First-principles data

r2SCAN+U+rVV10 predicts that monoclinic CoSeO3·H2O (P21/c, #14) has an elastic modulus c11 of 106 GPa, an elastic modulus c12 of 16.6 GPa, an elastic modulus c13 of 33.8 GPa, an elastic modulus c22 of 32.6 GPa, an elastic modulus c23 of 12.1 GPa and an elastic modulus c33 of 120 GPa.

r2SCAN predicts that cubic intermetallic VCrMnAl (F-43m, #216) has a V 3d electron count per atom (filled states) of 3.9, a band center ε_3d − E_F of occupied V states of -2.13 eV, a Cr 3d electron count per atom (filled states) of 5.2, a band center ε_3d − E_F of occupied Cr states of -2.18 eV, a Mn 3d electron count per atom (filled states) of 5.8 and a band center ε_3d − E_F of occupied Mn states of -2.61 eV.

r2SCAN gives Ni3Sn-type La3Al (P63/mmc) an unscreened Drude ħω_p of 3.49 eV, a minimum principal-axis bare plasma energy ħω_p,min of 2.89 eV, a LSPR quality factor −ε′/ε″ (λ = 633 nm) of 0.36, an absorptance averaged over the solar spectrum in the opaque limit of 35 %, a luminous transmittance of a 10 nm thick film of 18 % and an average interband ε₂ between 800 and 2500 nm of 41.

r2SCAN+rVV10 predicts that tetragonal Ba4AlSb4 (barium aluminum antimonide) (P42/nmc, #137) has an electronic DOS at the Fermi energy of 0.68 per eV per atom.

r2SCAN predicts that hexagonal intermetallic Ca3Sn (P63/mmc, #194) has an orbital-resolved DOS at E_F for Ca 3d (eV⁻¹ per Ca atom) of 0.27, an orbital-resolved DOS at E_F for Sn 5s (eV⁻¹ per Sn atom) of 0.002 and an orbital-resolved DOS at E_F for Sn 5p (eV⁻¹ per Sn atom) of 0.048.

HSE06 gives orthorhombic RbNiThS3 (rubidium nickel thorium sulfide) (Cmcm, #63) a calculated smallest direct gap of 2.30 eV and a calculated band gap in the presence of spin-orbit coupling of 2.26 eV.

r2SCAN predicts that tetragonal intermetallic Ca5AuGa4 (P4/mmm, #123) has an orbital-resolved DOS at E_F for Ca 3d (eV⁻¹ per Ca atom) of 0.36, an orbital-resolved DOS at E_F for Au 5d (eV⁻¹ per Au atom) of 0.047, an orbital-resolved DOS at E_F for Ga 4s (eV⁻¹ per Ga atom) of 0.042 and an orbital-resolved DOS at E_F for Ga 4p (eV⁻¹ per Ga atom) of 0.50.

r2SCAN predicts that triclinic intermetallic Ni3RhPd (P-1, #2) has an avg. Bader charge (Ni) of 0.16 e, an avg. Bader charge (Rh) of -0.19 e and an avg. Bader charge (Pd) of -0.30 e.

r2SCAN predicts that monoclinic intermetallic Y3Ag2In4 (C2/m, #12) has a resistivity–mean free path product along the worst axis of 30.5 ×10⁻¹⁶ Ω m² and a spin polarization of the current of 16 %.

r2SCAN predicts that hexagonal intermetallic ScPd2Al (P63/mmc, #194) has a V_zz(Sc) of -2.68 ×10²¹ V/m², an EFG asymmetry parameter η at the Sc site of 0.00, a Sc NQCC (absolute value) of 14.2 MHz, a highest Sc NQR frequency of 3.05 MHz, a V_zz(Pd) of -4.62 ×10²¹ V/m² and an EFG asymmetry parameter η at the Pd site of 0.00.

r2SCAN gives orthorhombic intermetallic NiCu4Sn (Pmmn, #59) a real relative permittivity (n² − k²) at 633 nm of -9.5 and an ε_2 at 633 nm of 17.

r2SCAN predicts that monoclinic Pu2Br2F3 (C2/m, #12) has an energy separation to the next valence band of the same spin of 0.00 eV.